Fe1 La4 Mn1 O8 in Cmmm
functional: DFT (r2SCAN)
net magnetic moment: 0.07 μB/atom

Al8 Ca1 Co2 Mg1 in Cmmm, +2% biaxial strain parallel to (001)
functional: DFT (LDA)
density of states within about 0.4 eV of the Fermi level: 0.278 states/eV per atom
energy relative to the unstrained cell: 5.534 meV/atom
mean in-plane stress, positive in tension: 2.572 GPa